Compound; System; Theory; Remark; Zn 2p3/2 core ionization energy (relative to the vacuum level of the surface with no adsorbate, calibrated using one experimental peak) [eV]
hydroxylated wurtzite ZnO(0001) surface with 5.6 OH per nm² in bridge sites; "surface Zn atom (bonded to 4 O; 1.3 Å below the adsorbate-free surface's top heavy atom; one of 2 alike) beside intact adsorbed AlCl3, coverage = 0.92/nm2"; r²SCAN ΔSCF on r²SCAN+rVV10 geometries; "its lab check passed, but had no case like this; the slab has an unscreened polarization field; partly dissociated, with a bond stretched by over 18%; the slab's own field lowers the top's lines by roughly 0.2 eV against the substrate's; its calibration, in a metal, may not carry over; at best metastable, as a reacted form is lower; a bond of the surface opens"; 1024.69
a-HfO2 (6.7 F/nm²); Zn atom (bonded to 2 C, and to Hf of the surface) of intact adsorbed ZnEt2, coverage = 0.84/nm2; r²SCAN ΔSCF on r²SCAN+rVV10 geometries; "its lab check passed, but had no case like this; one small patch, and a learned potential made the glass; the surface is metastable, as it has a lower form; its calibration, in a metal, may not carry over; a bond of the surface opens"; 1027.70
beta-Si3N4 (10-10) (clean surface); "Zn atom (in C2H5Zn; bonded to C, and to 2 N of the surface) of reacted ZnEt2 (split into C2H5Zn (on N) and C2H5 (on Si)), coverage = 0.76/nm2"; PBEsol ΔSCF on r²SCAN+rVV10 geometries; "its lab check passed, but had no case like this; its calibration, in a metal, may not carry over; other products may be lower"; 1027.11